With HSE, we obtain for an O vacancy near the interface of SiO2 with the polar basal-plane faces of 4H-SiC, model 3 (3.2 Å inside the amorphous SiO2 layer from interface 1, which it forms with the Si face ((0001)) of 4H-SiC, at a site with 2 bonds to Si) (remark: one site in one model; this method missed its lab check) an isotropic part of the 29Si hyperfine tensor at the atom with the largest spin, charge state +1 of -1037.0 MHz.
With HSE, we obtain for an O-vacancy center plus extra H in the near-interface region of the SiO2/Si(001) structure (0.3 Å from interface 1 on the Si side) (remark: one site in one model; its depth differs with its charge; this method missed its lab check) an isotropic part of the 29Si hyperfine tensor at the atom with the largest spin, charge state 0 of -463.5 MHz.